DFT results

ZrTi2SnSe8, neutral missing titanium atom in a sheet, 24-atom host supercell
functional: HSE06 hybrid DFT
calculated widest DOS gap near the Fermi level EF: 0.861 eV
calculated energy gap between occupied and unoccupied states: 0.861 eV

Y6RuI10 (P-1), neutral antisite ruthenium on the iodine sublattice (site 2 of 5), 34-atom host supercell
functional: HSE06 hybrid DFT
remark: doubtful
calculated widest DOS gap near the Fermi level EF: 0.459 eV

Sb2Se2Te (R3m)
functional: rMS-RPBEl
calculated widest DOS gap near the Fermi level EF: 0.486 eV
calculated energy gap between occupied and unoccupied states: 0.486 eV

Cd3HgSe4 (Pmn21), Tl substituting for Hg, 1 in 4
functional: HSE06 hybrid DFT
calculated widest DOS gap near the Fermi level EF: 0.738 eV
calculated energy gap between occupied and unoccupied states: 0.000 eV